DFT results

When the reaction Ru(CH2CHCHCH2)(PhEt)* → Ru(PhEt)* + CH2CHCHCH2* on Ru(0001) precovered with 0.6 PhEt per nm² (1.59 nm² cell, PhEt: ethylbenzene) is calculated with harmonic transition-state theory on r2SCAN+rVV10//rev-vdW-DF2 (remark: the same calculation in rev-vdW-DF2 missed its lab check on clean surfaces' barriers; a bond is so stretched that an adsorbate may be little more than its pieces; the barrier may be far too high, as the path may not begin at the reactant's lowest pose; DFT didn't follow the whole path; may be too fast, as any rise to the separated fragments isn't counted), the log10 of the forward rate constant in s⁻¹ at 200 °C is 5.4, the log10 of the forward rate constant in s⁻¹ at 300 °C is 6.7 and the log10 of the forward rate constant in s⁻¹ at 400 °C is 7.7.
When the decomposition of surface-bound CH3CH2I to surface-bound CH2CH2I and H on Mo(110) with 3.6 coadsorbed PF3 per nm² (1.12 nm² cell) is calculated with harmonic transition-state theory on r2SCAN+rVV10//rev-vdW-DF2 (remark: the same calculation in rev-vdW-DF2 missed its lab check on clean surfaces' barriers; the saddle is mainly another motion than the bond's breaking; further bonds break past the saddle), the log10 of the forward rate constant in s⁻¹ at 200 °C is 11.1, the log10 of the forward rate constant in s⁻¹ at 300 °C is 11.3, the log10 of the forward rate constant in s⁻¹ at 400 °C is 11.4 and the log10 of the reverse reaction rate per site in s⁻¹ at unit coverages and 300 °C is 5.4.
We ran harmonic transition-state theory on rev-vdW-DF2 on CH3CHCH2* dissociating to CH3CHCH* + H* on Al/Cu-terminated θ-CuAl2(101) (remark: this method missed its lab check on barriers) and found that its log10 of the forward rate constant in s⁻¹ at 200 °C is 3.7, its log10 of the forward rate constant in s⁻¹ at 300 °C is 5.3, its log10 of the forward rate constant in s⁻¹ at 400 °C is 6.5, its log10 of the reverse reaction rate per site in s⁻¹ at unit coverages and 300 °C is 2.3 and its common logarithm of the reaction probability per molecule striking the surface from the gas at 300 °C is -8.6.
We ran harmonic transition-state theory on rev-vdW-DF2 on the reaction Ir(CH2CHCHCH2)(Cp)* + H* → Ir(CH2CHCHCH2)* + CpH* on Ir(211) precovered with 5.5 H per nm² (1.82 nm² cell) (remark: this method missed its lab check on clean surfaces' barriers; the barrier may be far too high, as the path may not begin at the reactant's lowest pose; the barrier may be too low, as DFT didn't follow the whole path; a lower path may have been missed; DFT didn't follow the whole path; the saddle is mainly another motion than the bond's breaking; may be too fast, as any rise to the separated fragments isn't counted) and found that its log10 of the forward rate constant in s⁻¹ at 200 °C, per site at unit coverages is -12.2, its log10 of the forward rate constant in s⁻¹ at 300 °C, per site at unit coverages is -7.9 and its log10 of the forward rate constant in s⁻¹ at 400 °C, per site at unit coverages is -4.9.
We ran harmonic transition-state theory on r2SCAN+rVV10//rev-vdW-DF2 on the reaction Rh(acac)(cod)* → Rh(CH3C(O)CHC(CH2)O)(cod)* + H* on Rh(111) precovered with 23.5 B per nm² (1.57 nm² cell, acac: acetylacetonate, cod: 1,5-cyclooctadiene) (remark: the same calculation in rev-vdW-DF2 missed its lab check on clean surfaces' barriers; the surface itself rearranges; an adsorbed state may be short-lived; the layer has a lower arrangement that the search missed; the search may have missed a lower arrangement of the layer; the slab's lower magnetic state isn't used; may be too fast, as any rise to the separated fragments isn't counted) and found that its log10 of the forward rate constant in s⁻¹ at 200 °C is -0.1, its log10 of the forward rate constant in s⁻¹ at 300 °C is 2.1 and its log10 of the forward rate constant in s⁻¹ at 400 °C is 3.6.
When the reaction AlH3(N(CH3)3)* → AlH3* + N(CH3)3* on Al/Ni-terminated NiAl(110) precovered with 3.2 PF3 per nm² (0.94 nm² cell) is calculated with harmonic transition-state theory on optB88-vdW//rev-vdW-DF2 (remark: the same calculation in rev-vdW-DF2 missed its lab check on clean surfaces' barriers; no saddle was found on the path; may be too fast, as any rise to the separated fragments isn't counted), the log10 of the forward rate constant in s⁻¹ at 200 °C is 5.4, the log10 of the forward rate constant in s⁻¹ at 300 °C is 7.3, the log10 of the forward rate constant in s⁻¹ at 400 °C is 8.6 and the log10 of the unblocked reaction probability per gas-surface encounter at 300 °C (no blocking by the layer) is 0.0.
We ran harmonic transition-state theory on r2SCAN+rVV10//rev-vdW-DF2 on the reaction Co(iPr-amd)2* → Co(CH3CH(CH3)NC(CH2)NCH(CH3)CH3)(iPr-amd)* + H* on Si-terminated CoSi2(111) precovered with 0.7 iPr-amd per nm² (1.49 nm² cell, iPr-amd: N,N'-diisopropylacetamidinate) (remark: the same calculation in rev-vdW-DF2 missed its lab check on clean surfaces' barriers; the barrier may be far too high, as the path may not begin at the reactant's lowest pose; may be too fast, as any rise to the separated fragments isn't counted; may be bound too weakly, as this method favours another spin) and found that its log10 of the forward rate constant in s⁻¹ at 200 °C is -0.3, its log10 of the forward rate constant in s⁻¹ at 300 °C is 2.8, its log10 of the forward rate constant in s⁻¹ at 400 °C is 5.0 and its log10 of the unblocked reaction probability per gas-surface encounter at 300 °C (no blocking by the layer) is -8.1.